Computed values

PdRu7 (Im-3m, no. 229)
functional: PET-OMat-S (machine-learned potential)
remark: without LO-TO splitting
highest phonon wavenumber at q = 0 (without LO–TO splitting): 221 1/cm

MgCdZn3Se5 (Imm2)
functional: r²SCAN
remark: without LO-TO splitting
highest phonon wavenumber at q = 0 (without LO–TO splitting): 330 1/cm

Al4V4Nb3Ta (Pmm2, no. 25), biaxially strained by +0.5% in the (001) plane
functional: HSE06
theoretical Eg: 0.00 eV

TiRh5 (Cmmm), at 10 GPa
functional: HSE06
remark: without LO-TO splitting
highest phonon wavenumber at q = 0 (without LO–TO splitting): 290 1/cm